Calculated properties

1. half-Heusler HfPtGe: GGA-PBEsol directionally averaged hole effective mass (harmonic mean) 0.326 m_e, VRH shear modulus G 65.22 GPa, VRH Young's modulus 172.7 GPa, second-order elastic constant C11 225.4 GPa, second-order elastic constant C12 133.2 GPa
2. SrPdAu4 (Amm2): BEEF-vdW theoretical bandgap energy 0.00 eV
3. BeMg₃Te₄ (P4̄3m, No. 215): GGA-PBEsol orientationally averaged electronic relative permittivity εr,∞ 6.149, polarization-averaged long-wavelength refractive index 2.480, linear birefringence (e-ray index minus o-ray index) 0.000
4. Zn₅SeTe₄ (Imm2, No. 44): GGA-PBEsol V/N 26.7 Å3/atom
5. RuRhPt₂Al₄ (P4mm, No. 99): r²SCAN enthalpy of formation -1.01 eV per atom
6. MgNbRuIr (F-43m): r²SCAN VRH shear modulus G 118.2 GPa, VRH Young's modulus 301.1 GPa, second-order elastic constant C11 376.5 GPa, second-order elastic constant C12 144.9 GPa, second-order elastic constant C44 119.8 GPa, Poisson's ratio νH in the Hill approximation 0.274
7. LuTlSSe (P6̄m2, No. 187): B1WC theoretical bandgap energy 1.69 eV
8. TaB₃ (C2/m, No. 12): GGA-PBEsol V/N 9.7 Å3/atom